{"compound": "HfSi5N8", "space_group": "No. 6", "method": "rev-vdW-DF2", "remark": "doubtful: it includes the strain energy of another functional's geometry", "ΔH_f [eV per atom]": -1.2}